DFT results

The etch step (*Ge)2(*SiH)SiF + HF(g) + H2O(g) → (*Ge)(*SiH)SiF2 + *GeH + H2O(g) (HF breaking the Si-Ge back bond, with H2O as the proton's relay; Ge in place of two of the site's Si neighbours) on Si(100)-(2×1) slab fully H-capped at the dimers, one H per dimer atom (1.18 nm² supercell) was studied in RPBE//r2SCAN+rVV10 (remark: not checked against measurements), where its co-adsorption energy of both molecules before reaction (negative if bound) equals -0.04 eV, its reaction energy (from the separated reactants to the separated products) equals -0.24 eV, its reaction energy (from the separated reactants to the adsorbed products, before desorption) equals -0.14 eV and its desorption energy of the gaseous product equals -0.10 eV.